Simulation summary

amorphous SiO2 on amorphous InGaZnO4 (model 2), In atom (bonded to 4 O at 2.07 to 2.25 Å and 1 N at 2.09 Å; bonded to the added N; 1.6 Å into the amorphous InGaZnO4 from the interface) at an O vacancy with 2 N in place of 2 O beside it (charge 0; 1.3 Å into the amorphous InGaZnO4 from the interface) in a stack by HSE06 ΔSCF (remark: atoms' shifts narrowly missed their lab check; one small model of the interface; includes a wider rearrangement of the stack; atoms move off their sites) => In 3d BE shift (reference: mean peak position inside the amorphous InGaZnO4, defect absent) 0.24 eV
amorphous Al2O3 on amorphous In3GaZn2O8, In atom (bonded to 4 O at 2.08 to 2.16 Å and 1 N at 2.19 Å; bonded to the added N; 6.4 Å into the amorphous In3GaZn2O8 from the interface) at an O vacancy with added N (charge +1; 7.0 Å into the amorphous In3GaZn2O8 from the interface) in a stack by HSE06 ΔSCF (remark: atoms' shifts narrowly missed their lab check; one small model of the interface; includes a wider rearrangement of the stack) => In 3d core-level shift (CLS) referenced to the same atom in the defect-free cell 0.44 eV
amorphous indium gallium zinc oxide with an atomic ratio of In:Ga:Zn = 4:2:3, In atom (with a share of the trapped electrons; neighbours O at 2.16, 2.19, 2.24 and 2.24 Å; nearest metal In at 3.16 Å; 1.96 Å from the defect) at an O vacancy holding one H (charge -1; as H on metal; the missing O was bonded to 3 In and 1 Zn; nearest metals In at 2.0 Å, In at 2.0 Å, Zn at 2.3 Å, In at 2.7 Å and Zn at 3.2 Å) by r²SCAN ΔSCF (remark: not checked against measurements; a learned potential made the glass; it may ionize in a larger cell; metals trap two of the electrons, and in HSE06 such forms are almost never as stable as charge +1; without the cell's charged background, about 0.2 eV higher per unit of positive charge) => In 3d core-level shift (CLS) from the mean In binding energy in the pristine film -0.84 eV
amorphous HfO2 on amorphous In2O3, In atom (bonded to 4 O at 2.02 to 2.08 Å; 2.1 Å from the defect's centre; 3.7 Å into the amorphous In2O3 from the interface) at an O vacancy with added 2 H (charge +4; 5.2 Å into the amorphous In2O3 from the interface) in a stack by HSE06 ΔSCF (remark: atoms' shifts narrowly missed their lab check; one small model of the interface; includes a wider rearrangement of the stack; an unsure alignment; the passivant doesn't stay bonded at the defect) => In 3d core-level shift (CLS) referenced to the same atom in the defect-free cell 0.35 eV
amorphous In-Ga-Zn oxide (In:Ga:Zn = 4:1:1), In atom (with a share of the trapped electrons; neighbours O at 2.18, 2.19, 2.23 and 2.56 Å; nearest metal In at 2.95 Å; 1.73 Å from the defect) at an O vacancy with one H 3.5 Å away (charge -1; as H on metal; the missing O was bonded to 2 In and 1 Ga; the metals nearest to the vacant site are In at 1.7 Å, In at 1.8 Å, In at 2.1 Å, In at 3.0 Å and In at 3.6 Å) by LAK ΔSCF on r²SCAN geometries (remark: not checked against measurements; a learned potential made the glass; it may ionize in a larger cell; metals trap two of the electrons, and in HSE06 such forms are almost never as stable as charge +1; without the cell's charged background, about 0.2 eV higher per unit of positive charge) => In 3d core-level shift (CLS) from the mean In binding energy in the pristine film -0.26 eV
CuAu-I ordered InGaAs2 in P-4m2, Pt on Ga's site, In and Ga in alternate (001) planes (the real alloy is mostly random), charge -1, atom: In with 4 As at 2.63 to 2.65 Å, 4.1 Å from the defect by HSE06 ΔSCF on r²SCAN geometries (remark: such values missed their lab check, which had only other elements; one k-point can split like atoms by about 0.3 eV) => In 3d core-level binding energy shift from the defect-free crystal -0.29 eV
amorphous indium gallium zinc oxide with an atomic ratio of In:Ga:Zn = 5:1:3, In atom (with a share of the trapped electrons; neighbours O at 2.12, 2.14 and 2.16 Å; nearest metal Zn at 2.54 Å; 2.86 Å from the defect) at interstitial H (charge -1; as a hydroxyl; nearest metals Zn at 2.3 Å, In at 2.6 Å, Ga at 2.8 Å, In at 2.9 Å and Zn at 3.0 Å) by HSE06 ΔSCF on r²SCAN geometries (remark: not checked against measurements; a learned potential made the glass; it may ionize in a larger cell; metals trap two of the electrons, and in HSE06 such forms are almost never as stable as charge +1; without the cell's charged background, about 0.2 eV higher per unit of positive charge) => In 3d core-level shift (CLS) from the mean In binding energy in the pristine film -0.55 eV
amorphous InGaZnO4, In atom (with a share of the trapped electrons; neighbours O at 2.10, 2.12, 2.18 and 2.34 Å; nearest metal In at 2.93 Å; 1.58 Å from the defect) at an O vacancy with one H 4.2 Å away (charge -1; as H on metal; the missing O was bonded to 2 In, 1 Ga and 1 Zn; the metals nearest to the vacant site are In at 1.6 Å, In at 2.0 Å, Zn at 2.2 Å, Ga at 3.3 Å and Ga at 3.4 Å) by HSE06 ΔSCF on r²SCAN geometries (remark: not checked against measurements; a learned potential made the glass; metals trap two of the electrons, and in HSE06 such forms are almost never as stable as charge +1; without the cell's charged background, about 0.2 eV higher per unit of positive charge) => In 3d core-level shift (CLS) from the mean In binding energy in the pristine film -0.50 eV